First-principles data

LDA on r2SCAN+rVV10 geometries predicts that a wurtzite Al0.67Sc0.33N(0001) thin-film capacitor with its top and bottom Pt(111) electrodes shorted together (8 cation planes thick, ordered alloy (minority cations in zigzag chains), epitaxially strained fcc Pt, ideally abrupt interfaces, single polar domain, Nb as the top electrode's first atomic plane, P down, away from the top interface) (remark: not checked against measurements; an electrode reconstructed) has a ΔΦ_B,n,top relative to the unmodified interface of -0.93 eV. TASK on r2SCAN+rVV10 geometries predicts that a shorted metal-ferroelectric-metal structure of Pca2_1 Hf0.5Zr0.5O2(001) with Mo(110) as top and bottom electrodes (8 cation planes thick, ordered alloy, bcc Mo strained to the oxide's in-plane lattice, abrupt single-domain model, P relative to fluorite (cubic), top Mo electrode with its interface plane replaced by Ru, P away from the top interface) (remark: not checked against measurements) has a ΔΦ_B,n,top relative to the unmodified interface of 0.32 eV.